Computed values

Task: estimate the HSE06 result for N on C's site next to interstitial F in 4H-SiC (P63mc) (in its lowest form at each charge) (remark: not checked against measurements).
Answer: lowest eigenvalue of the elastic dipole tensor in charge state 0 (positive for lattice expansion) 7.4 eV, P2 (q = 0), elastic dipole tensor eigenvalue with P1 ≤ P2 ≤ P3 (positive for expansion) 8.5 eV and largest principal value of the elastic dipole tensor in charge state 0 (positive for lattice expansion) 9.0 eV

Q: What does r2SCAN give for a Co interstitial defect in IGZO (P2/m, No. 10) (cation-ordered cell, lowest-energy image of the migration path) (remark: a rival form or path lies close; the supercell may bias an open shell's anisotropy; not checked against measurements)?
A: The algebraically smallest eigenvalue of Pij, the elastic dipole tensor, in the +2 charge state with EF at the valence-band edge (positive if the crystal expands) is 9.3 eV, the P2 (principal elastic dipole components ordered P1 ≤ P2 ≤ P3, positive = expansive), q = +2, EF = E_VBM is 15.2 eV and the most positive principal value of the elastic dipole tensor for charge state +2, Fermi level pinned at the VBM (positive for an expansive defect) is 33.3 eV.

Task: estimate the r2SCAN result for an Ir interstitial defect in monoclinic hafnia (ground-state configuration in each charge state) (remark: not checked against measurements).
Answer: algebraically smallest eigenvalue of Pij, the elastic dipole tensor, in the +1 charge state with EF at the valence-band edge (positive if the crystal expands) 6.8 eV, P2 (principal elastic dipole components ordered P1 ≤ P2 ≤ P3, positive = expansive), q = +1, EF = E_VBM 12.6 eV and most positive principal value of the elastic dipole tensor for charge state +1, Fermi level pinned at the VBM (positive for an expansive defect) 22.5 eV

Q: What does HSEsol give for Zn substituting for Al in α-aluminum oxide (R3̄c, No. 167) (ground-state configuration in each charge state) (remark: not checked against measurements)?
A: The algebraically smallest eigenvalue of Pij, the elastic dipole tensor, in the -1 charge state with EF at the valence-band edge (positive if the crystal expands) is 2.3 eV, the P2 (principal elastic dipole components ordered P1 ≤ P2 ≤ P3, positive = expansive), q = -1, EF = E_VBM is 12.6 eV and the most positive principal value of the elastic dipole tensor for charge state -1, Fermi level pinned at the VBM (positive for an expansive defect) is 12.6 eV.

Task: estimate the HSE06 result for a B interstitial defect in alpha-quartz silica (ground-state configuration in each charge state) (remark: a doubtful state; not checked against measurements).
Answer: algebraically smallest eigenvalue of Pij, the elastic dipole tensor, in the +3 charge state with EF at the valence-band edge (positive if the crystal expands) -3.1 eV, P2 (principal elastic dipole components ordered P1 ≤ P2 ≤ P3, positive = expansive), q = +3, EF = E_VBM -2.3 eV and most positive principal value of the elastic dipole tensor for charge state +3, Fermi level pinned at the VBM (positive for an expansive defect) -1.8 eV

Q: What does r2SCAN give for a pair made of an Al-site vacancy and Zr substituting for Al in wurtzite aluminum nitride (ground-state configuration in each charge state) (remark: not checked against measurements)?
A: The algebraically smallest eigenvalue of Pij, the elastic dipole tensor, in the -1 charge state with EF at the valence-band edge (positive if the crystal expands) is -3.4 eV, the P2 (principal elastic dipole components ordered P1 ≤ P2 ≤ P3, positive = expansive), q = -1, EF = E_VBM is 22.3 eV and the most positive principal value of the elastic dipole tensor for charge state -1, Fermi level pinned at the VBM (positive for an expansive defect) is 23.9 eV.

Task: estimate the r2SCAN result for a pair made of a B-site vacancy and C substituting for B in c-boron nitride (ground-state configuration in each charge state) (remark: not checked against measurements).
Answer: algebraically smallest eigenvalue of Pij, the elastic dipole tensor, in the -2 charge state with EF at the valence-band edge (positive if the crystal expands) 1.6 eV, P2 (principal elastic dipole components ordered P1 ≤ P2 ≤ P3, positive = expansive), q = -2, EF = E_VBM 3.2 eV and most positive principal value of the elastic dipole tensor for charge state -2, Fermi level pinned at the VBM (positive for an expansive defect) 5.4 eV

Task: estimate the r2SCAN result for interstitial Ni in hexagonal La2O3 (P-3m1) (in the lowest form on its migration path) (remark: not checked against measurements).
Answer: lowest eigenvalue of the elastic dipole tensor in charge state 0 (positive for lattice expansion) 11.5 eV, P2 (q = 0), elastic dipole tensor eigenvalue with P1 ≤ P2 ≤ P3 (positive for expansion) 14.9 eV and largest principal value of the elastic dipole tensor in charge state 0 (positive for lattice expansion) 20.0 eV

Task: estimate the DD-r²SCAN result for Ca substituting for Ga in β-gallium(III) oxide (ground-state configuration in each charge state) (remark: not checked against measurements).
Answer: algebraically smallest eigenvalue of Pij, the elastic dipole tensor, in the -1 charge state with EF at the valence-band edge (positive if the crystal expands) 13.1 eV, P2 (principal elastic dipole components ordered P1 ≤ P2 ≤ P3, positive = expansive), q = -1, EF = E_VBM 14.9 eV and most positive principal value of the elastic dipole tensor for charge state -1, Fermi level pinned at the VBM (positive for an expansive defect) 18.5 eV

Task: estimate the DD-r²SCAN result for Sb substituting for N in wurtzite gallium nitride (P6₃mc, No. 186) (ground-state configuration in each charge state) (remark: not checked against measurements).
Answer: lowest eigenvalue of the elastic dipole tensor in charge state 0 (positive for lattice expansion) 30.9 eV, P2 (q = 0), elastic dipole tensor eigenvalue with P1 ≤ P2 ≤ P3 (positive for expansion) 30.9 eV and largest principal value of the elastic dipole tensor in charge state 0 (positive for lattice expansion) 32.0 eV

Q: What does HSE06 give for a pair made of a H interstitial defect and an As-on-Ga antisite defect in zinc-blende gallium arsenide (F4̄3m, No. 216) (ground-state configuration in each charge state)?
A: The algebraically smallest eigenvalue of Pij, the elastic dipole tensor, in the -1 charge state with EF at the valence-band edge (positive if the crystal expands) is 6.0 eV, the P2 (principal elastic dipole components ordered P1 ≤ P2 ≤ P3, positive = expansive), q = -1, EF = E_VBM is 6.0 eV and the most positive principal value of the elastic dipole tensor for charge state -1, Fermi level pinned at the VBM (positive for an expansive defect) is 7.2 eV.

Q: What does DD-r²SCAN give for As on Ge's site in rutile GeO2 (P42/mnm) (in its lowest form at each charge) (remark: not checked against measurements)?
A: The algebraically smallest eigenvalue of Pij, the elastic dipole tensor, in the -1 charge state with EF at the valence-band edge (positive if the crystal expands) is 11.9 eV, the P2 (principal elastic dipole components ordered P1 ≤ P2 ≤ P3, positive = expansive), q = -1, EF = E_VBM is 22.3 eV and the most positive principal value of the elastic dipole tensor for charge state -1, Fermi level pinned at the VBM (positive for an expansive defect) is 24.2 eV.

Q: What does PBEsol give for a C interstitial defect in diamond-cubic germanium (in the lowest-lying minimum on its diffusion path) (remark: the same calculation in r2SCAN missed its lab check)?
A: The lowest eigenvalue of the elastic dipole tensor in charge state 0 (positive for lattice expansion) is -3.4 eV, the P2 (q = 0), elastic dipole tensor eigenvalue with P1 ≤ P2 ≤ P3 (positive for expansion) is 7.4 eV and the largest principal value of the elastic dipole tensor in charge state 0 (positive for lattice expansion) is 13.7 eV.

Task: estimate the HSE06 result for Ir substituting for In in bixbyite indium(III) oxide (Ia3̄, No. 206) (ground-state configuration in each charge state) (remark: the supercell may bias an open shell's anisotropy; not checked against measurements).
Answer: algebraically smallest eigenvalue of Pij, the elastic dipole tensor, in the +1 charge state with EF at the valence-band edge (positive if the crystal expands) -6.9 eV, P2 (principal elastic dipole components ordered P1 ≤ P2 ≤ P3, positive = expansive), q = +1, EF = E_VBM -6.0 eV and most positive principal value of the elastic dipole tensor for charge state +1, Fermi level pinned at the VBM (positive for an expansive defect) -5.1 eV

Task: estimate the HSE06 result for a pair made of a H interstitial defect and an O-site vacancy in wurtzite beryllium oxide (ground-state configuration in each charge state) (remark: not checked against measurements).
Answer: algebraically smallest eigenvalue of Pij, the elastic dipole tensor, in the -3 charge state with EF at the valence-band edge (positive if the crystal expands) 16.4 eV, P2 (principal elastic dipole components ordered P1 ≤ P2 ≤ P3, positive = expansive), q = -3, EF = E_VBM 19.3 eV and most positive principal value of the elastic dipole tensor for charge state -3, Fermi level pinned at the VBM (positive for an expansive defect) 31.6 eV

Q: What does r2SCAN give for the Zn–vacancy pair in silicon-I (ground-state configuration in each charge state)?
A: The algebraically smallest eigenvalue of Pij, the elastic dipole tensor, in the -1 charge state with EF at the valence-band edge (positive if the crystal expands) is -24.0 eV, the P2 (principal elastic dipole components ordered P1 ≤ P2 ≤ P3, positive = expansive), q = -1, EF = E_VBM is -13.4 eV and the most positive principal value of the elastic dipole tensor for charge state -1, Fermi level pinned at the VBM (positive for an expansive defect) is -6.4 eV.

Task: estimate the r2SCAN result for Li on Mg's site next to a vacancy of Mg in MgO (Fm-3m) (in its lowest form at each charge) (remark: the supercell may bias an open shell's anisotropy; not checked against measurements).
Answer: lowest eigenvalue of the elastic dipole tensor in charge state 0 (positive for lattice expansion) -2.4 eV, P2 (q = 0), elastic dipole tensor eigenvalue with P1 ≤ P2 ≤ P3 (positive for expansion) 5.6 eV and largest principal value of the elastic dipole tensor in charge state 0 (positive for lattice expansion) 8.4 eV

Task: estimate the HSE06 result for a pair made of a H interstitial defect and F substituting for O in zircon-type ZrSiO₄ (ground-state configuration in each charge state) (remark: the pair may not be bound; not checked against measurements).
Answer: algebraically smallest eigenvalue of Pij, the elastic dipole tensor, in the +2 charge state with EF at the valence-band edge (positive if the crystal expands) -1.7 eV, P2 (principal elastic dipole components ordered P1 ≤ P2 ≤ P3, positive = expansive), q = +2, EF = E_VBM 7.1 eV and most positive principal value of the elastic dipole tensor for charge state +2, Fermi level pinned at the VBM (positive for an expansive defect) 13.8 eV

Task: estimate the DD-r²SCAN result for Cu substituting for Zr in monoclinic zirconium dioxide (ground-state configuration in each charge state) (remark: the supercell may bias an open shell's anisotropy; not checked against measurements).
Answer: algebraically smallest eigenvalue of Pij, the elastic dipole tensor, in the -2 charge state with EF at the valence-band edge (positive if the crystal expands) -2.1 eV, P2 (principal elastic dipole components ordered P1 ≤ P2 ≤ P3, positive = expansive), q = -2, EF = E_VBM 2.6 eV and most positive principal value of the elastic dipole tensor for charge state -2, Fermi level pinned at the VBM (positive for an expansive defect) 7.3 eV

Task: estimate the r2SCAN result for an As interstitial defect in cubic yttria (Ia3̄, No. 206) (in the lowest-lying minimum on its diffusion path) (remark: a rival form or path lies close; not checked against measurements).
Answer: algebraically smallest eigenvalue of Pij, the elastic dipole tensor, in the -1 charge state with EF at the valence-band edge (positive if the crystal expands) 19.8 eV, P2 (principal elastic dipole components ordered P1 ≤ P2 ≤ P3, positive = expansive), q = -1, EF = E_VBM 21.9 eV and most positive principal value of the elastic dipole tensor for charge state -1, Fermi level pinned at the VBM (positive for an expansive defect) 29.3 eV

Q: What does r2SCAN give for interstitial La in HfSiO4 (I41/amd) (in the lowest form on its migration path) (remark: not checked against measurements)?
A: The algebraically smallest eigenvalue of Pij, the elastic dipole tensor, in the +3 charge state with EF at the valence-band edge (positive if the crystal expands) is 29.2 eV, the P2 (principal elastic dipole components ordered P1 ≤ P2 ≤ P3, positive = expansive), q = +3, EF = E_VBM is 30.1 eV and the most positive principal value of the elastic dipole tensor for charge state +3, Fermi level pinned at the VBM (positive for an expansive defect) is 49.5 eV.

Q: What does HSE06 give for Cu substituting for Sn in rutile tin dioxide (ground-state configuration in each charge state) (remark: the supercell may bias an open shell's anisotropy; not checked against measurements)?
A: The algebraically smallest eigenvalue of Pij, the elastic dipole tensor, in the +1 charge state with EF at the valence-band edge (positive if the crystal expands) is -10.3 eV, the P2 (principal elastic dipole components ordered P1 ≤ P2 ≤ P3, positive = expansive), q = +1, EF = E_VBM is -5.5 eV and the most positive principal value of the elastic dipole tensor for charge state +1, Fermi level pinned at the VBM (positive for an expansive defect) is 6.3 eV.

Q: What does r2SCAN give for a pair made of substitutional O and substitutional As in cubic diamond (carbon) (ground-state configuration in each charge state) (remark: the pair may not be bound)?
A: The algebraically smallest eigenvalue of Pij, the elastic dipole tensor, in the +2 charge state with EF at the valence-band edge (positive if the crystal expands) is 24.0 eV, the P2 (principal elastic dipole components ordered P1 ≤ P2 ≤ P3, positive = expansive), q = +2, EF = E_VBM is 36.2 eV and the most positive principal value of the elastic dipole tensor for charge state +2, Fermi level pinned at the VBM (positive for an expansive defect) is 55.1 eV.

Task: estimate the r2SCAN result for a Si-site vacancy in C54 titanium disilicide (Fddd, No. 70) (remark: not checked against measurements).
Answer: algebraically smallest eigenvalue of Pij, the elastic dipole tensor (positive if the crystal expands) -1.6 eV, second-largest principal component of the elastic dipole tensor (positive if the defect expands the lattice) -1.1 eV and largest eigenvalue of the defect force-dipole tensor (positive when the defect expands the lattice) 2.2 eV

Task: estimate the HSE06 result for a pair made of an O-site vacancy and N substituting for O in ordered Hf₀.₅Zr₀.₅O₂ (Pc, No. 7) (atomically ordered alloy, global-minimum geometry for each charge state q) (remark: not checked against measurements).
Answer: algebraically smallest eigenvalue of Pij, the elastic dipole tensor, in the +1 charge state with EF at the valence-band edge (positive if the crystal expands) -5.0 eV, P2 (principal elastic dipole components ordered P1 ≤ P2 ≤ P3, positive = expansive), q = +1, EF = E_VBM 3.4 eV and most positive principal value of the elastic dipole tensor for charge state +1, Fermi level pinned at the VBM (positive for an expansive defect) 6.9 eV